DFT results

We ran optB88-vdW//r²SCAN+rVV10 on the reaction Hf(NMe2)4 → C8H23HfN4* + H* (by C-H scission; Hf(NMe2)4 = tetrakis(dimethylamido)hafnium) at a full inhibitor layer of bis(dimethylamino)dimethylsilane (bound by SiMe2(NMe2)2 → SiC6H17N2* + ½ H2; 2.0 per nm²), less one molecule per cell, on bare Mo(110) surface (1.54 nm² cell) (remark: not checked against measurements; an unconfirmed saddle; the inhibitors move aside, over an unknown barrier) and found that its transition-state energy (relative to the separated reactants) is -0.57 eV, its activation barrier (from the adsorbed state) is 0.72 eV and its shift of the transition-state energy by the inhibitor (inhibited less uninhibited surface, each at its best site) is 2.20 eV.
When the gas-phase reaction SrEt2 → SrHEt + C2H4 is calculated with r²SCAN-D4//PBE0-D3(BJ) (remark: not checked against measurements; the saddle lies below the separated products), the activation enthalpy at 298 K (one step) is 71.0 kJ/mol.
When interstitial Fe paired with a substitutional B atom in elemental silicon-I (charge 0, spin 3/2, about C3v symmetry, nucleus: Si with 4 Si at 2.36 to 2.47 Å and 1 Fe at 2.41 Å, 2.41 Å from the atom with the most spin, mean of 3 alike) is calculated with r²SCAN on HSE06 geometries (remark: the isotropic part lacks core polarization), the isotropic ²⁹Si hyperfine coupling a is -8.03 MHz and the axial ²⁹Si hyperfine coupling b (A∥ = a + 2b) is -2.16 MHz.
We ran PBE0-D3(BJ)//ωB97X-D3(BJ) on gaseous TaF3Cl (name: chlorotrifluorotantalum) (remark: not checked against measurements) and found that its vertical ionization energy is 8.69 eV, its adiabatic ionization energy is 7.47 eV, its vertical electron affinity is 0.96 eV, its adiabatic electron affinity is 1.76 eV and its anion vertical detachment energy is 2.52 eV.
When the bond-breaking step that turns adsorbed CH$_3$NH$_2$ into adsorbed CH$_2$NH$_2$ plus hydrogen adatom on Al/Sc-terminated Al$_3$Sc(111) is calculated with optB88-vdW//rev-vdW-DF2 (remark: the same calculation in rev-vdW-DF2 missed its lab check), the activation barrier from the adsorbed reactant is 1.42 eV and the energy of the transition state relative to the gas-phase reactant is 0.23 eV.
When an O atom (bonded to 3 In and 1 Ga; 3.01 Å from the defect) at an O vacancy holding two H (charge +2; as one H on metal and a hydroxyl; the missing O was bonded to 1 In, 1 Ga and 2 Zn; nearest metals Ga at 1.8 Å, In at 2.1 Å, Zn at 2.4 Å, Zn at 2.5 Å and In at 3.5 Å) in amorphous InGaZnO4 (cooled at 270 K/ps) is calculated with DFT-r2SCAN (remark: such values missed their lab check; a learned potential made the glass), the quadrupole coupling C_Q of ¹⁷O is 2.95 MHz and the field-gradient asymmetry η is 0.67.
When the HfF$_2$ + O channel of gas-phase HfOF$_2$ dissociation is calculated with ωB97M-V//ωB97X-D3(BJ) (remark: not checked against measurements; the spin-orbit correction may lower a closed shell slightly too much), the bond dissociation energy at 0 K is 6.73 eV.
When an ordered monolayer of the phosphonic acid C12H11O3P (R-PO(OH)2 → RPO3H* + H*, R = biphenyl-4-yl, H* on a surface anion) on bare monoclinic HfO2(-111) (4.58 molecules per nm², 2 per cell) is calculated with rev-vdW-DF2 (remark: this kind of calculation missed its lab check; a proton has passed between the heads, so the equation gives their average form), the monolayer thickness (from the uncoated surface's top atom to the molecules', not counting H) is 10.1 Å.
We ran DFT (LDA) on 3-layer MoSe$_2$ with AbA BcB AbA stacking (sites lettered from the bottom, anions in capitals) (remark: not checked against measurements) and found that its lattice constant (fixed at the lone layer's) is 3.244 Å, its electrostatic potential step (vacuum above minus below) is 0.0 mV and its out-of-plane 2D polarization (positive upward) is 0.000 pC/m.
We ran rev-vdW-DF2//r²SCAN+rVV10 on CH$_2$F$_2$ on H-terminated Si$_{0.5}$Ge$_{0.5}$(100)-(2×1), with one H per dimer atom (coverage 0.82 per nm², intact) (remark: not checked against measurements; one random arrangement of the alloy) and found that its adsorption energy (negative if bound) is -0.18 eV.
When substitutional Mg on Al sites at the Σ3 (112)[1$\bar{1}$0] STGB in CsCl-structured RuAl (1.15 solute atoms per nm²) is calculated with LAK + Landauer transport (remark: the same calculation in r2SCAN missed its lab check on pure metals' clean boundaries; may not be converged), the specific resistance added to the clean boundary's is 0.024 fΩ m², the specific resistance is 0.721 fΩ m², the mean electron reflection probability is 49.6 % and the Landauer conductance per area is 0.6873 ×10¹⁵ S/m².
When the initial uptake of tetrakis(tert-butoxo)hafnium after the inhibitor bis(dimethylamino)dimethylsilane (100 Pa; a full layer wherever it stays) on clean ruthenium (0001) versus OH-terminated amorphous HfO$_2$ (6.7 OH/nm²) (precursor at 10 Pa) is calculated with transition-state theory on optB88-vdW//r²SCAN+rVV10 (no better than guessing on published processes) (remark: r2SCAN+rVV10 missed its lab check on sticking probabilities; first steps on ideal surfaces, not a film's selectivity; one patch of a glass that a learned potential made; this approach missed its lab check on selectivity; uptake on HfO2 is rough; uptake on Ru(0001) may be too high), the log10 of the uptake rate on Ru(0001) over that on HfO2 (250 °C) is -7.6 and the log10 of the uptake rate on Ru(0001) over that on HfO2 (350 °C) is -6.5.